BiO6Pd3 (Cmmm, no. 65); r2SCAN; product of resistivity and electron mean free path along the least favourable axis 48.6 ×10⁻¹⁶ Ω m²
AsSe3Te4Y8 (R-3m, no. 166); r²SCAN+rVV10; product of resistivity and electron mean free path along the least favourable axis 48.3 ×10⁻¹⁶ Ω m²
Au4GeMg2Zn (R-3m, no. 166); r2SCAN; product of resistivity and electron mean free path along the least favourable axis 14.3 ×10⁻¹⁶ Ω m²
AuLaSi3 (I4mm, no. 107); r2SCAN; product of resistivity and electron mean free path along the least favourable axis 33.0 ×10⁻¹⁶ Ω m²
Co2Ge2Ho (I4/mmm, no. 139); r2SCAN; product of resistivity and electron mean free path along the least favourable axis 19.3 ×10⁻¹⁶ Ω m²
AgGa2Y3 (P-3m1, no. 164); r2SCAN; product of resistivity and electron mean free path along the least favourable axis 35.1 ×10⁻¹⁶ Ω m²
SmCo12B6 (R-3m); r2SCAN; product of resistivity and electron mean free path along the least favourable axis 17.6 ×10⁻¹⁶ Ω m²; spin polarization of the current 54 %
La2MnFeSi4 (Amm2); r2SCAN; product of resistivity and electron mean free path along the least favourable axis 104 ×10⁻¹⁶ Ω m²
LiPt (P-6m2, no. 187); r2SCAN; product of resistivity and electron mean free path along the least favourable axis 33.3 ×10⁻¹⁶ Ω m²
PdScSr (P4/nmm, no. 129); r2SCAN; product of resistivity and electron mean free path along the least favourable axis 43.5 ×10⁻¹⁶ Ω m²
Hf3Sc4Zr (C2/m, no. 12); r2SCAN; product of resistivity and electron mean free path along the least favourable axis 15.8 ×10⁻¹⁶ Ω m²; spin polarization of the current -2 %
NiPdTe6 (R-3, no. 148); r²SCAN+rVV10; product of resistivity and electron mean free path along the least favourable axis 22.4 ×10⁻¹⁶ Ω m²
AgIn2Sn (P4/mmm, no. 123); r2SCAN; product of resistivity and electron mean free path along the least favourable axis 10.4 ×10⁻¹⁶ Ω m²
Al (I4/mmm); r2SCAN; product of resistivity and electron mean free path along the least favourable axis 5.59 ×10⁻¹⁶ Ω m²
CoMgO6Ru (P-31c, no. 163); r²SCAN+U; product of resistivity and electron mean free path along the least favourable axis 138 ×10⁻¹⁶ Ω m²; spin polarization of the current 100 %
HfNiCuAl (P-6m2); r2SCAN; product of resistivity and electron mean free path along the least favourable axis 29.9 ×10⁻¹⁶ Ω m²
HfP4Sc2Zr (P2/m, no. 10); r2SCAN; product of resistivity and electron mean free path along the least favourable axis 14.9 ×10⁻¹⁶ Ω m²
CHfNbSn (P6_3mc, no. 186); r2SCAN; product of resistivity and electron mean free path along the least favourable axis 34.2 ×10⁻¹⁶ Ω m²
B2Mn3Zr (P6/mmm, no. 191); r2SCAN; product of resistivity and electron mean free path along the least favourable axis 18.8 ×10⁻¹⁶ Ω m²; spin polarization of the current 40 %
Sc3Cu3GeSi2 (P-62m); r2SCAN; product of resistivity and electron mean free path along the least favourable axis 66.0 ×10⁻¹⁶ Ω m²
ThIn (Pbcm); r2SCAN; product of resistivity and electron mean free path along the least favourable axis 72.6 ×10⁻¹⁶ Ω m²
Ir2La2Mg (P4/mbm, no. 127); r2SCAN; product of resistivity and electron mean free path along the least favourable axis 107 ×10⁻¹⁶ Ω m²
B2CeFe3 (Cmmm, no. 65); r2SCAN; product of resistivity and electron mean free path along the least favourable axis 18.7 ×10⁻¹⁶ Ω m²; spin polarization of the current 3 %
GaNi4Zn3 (Pmma, no. 51); r2SCAN; product of resistivity and electron mean free path along the least favourable axis 17.0 ×10⁻¹⁶ Ω m²
Sr4CoIr3O12 (P-1); r²SCAN+U; product of resistivity and electron mean free path along the least favourable axis 166 ×10⁻¹⁶ Ω m²; spin polarization of the current -99 %
AlNi5Te2 (I4/mmm, no. 139); r²SCAN+rVV10; product of resistivity and electron mean free path along the least favourable axis 110 ×10⁻¹⁶ Ω m²
Zn3Ga (P21/m); r2SCAN; product of resistivity and electron mean free path along the least favourable axis 15.8 ×10⁻¹⁶ Ω m²
Sc3Rh (Immm); r2SCAN; product of resistivity and electron mean free path along the least favourable axis 16.3 ×10⁻¹⁶ Ω m²
B4CrTi (Immm, no. 71); r2SCAN; product of resistivity and electron mean free path along the least favourable axis 20.1 ×10⁻¹⁶ Ω m²; spin polarization of the current -32 %
Sc3Au2In2 (Cmmm); r2SCAN; product of resistivity and electron mean free path along the least favourable axis 31.5 ×10⁻¹⁶ Ω m²
Ag4S4Te (I4/m, no. 87); r2SCAN; product of resistivity and electron mean free path along the least favourable axis 34.8 ×10⁻¹⁶ Ω m²
FeMoNi6 (P4/mmm, no. 123); r2SCAN; product of resistivity and electron mean free path along the least favourable axis 16.8 ×10⁻¹⁶ Ω m²; spin polarization of the current 45 %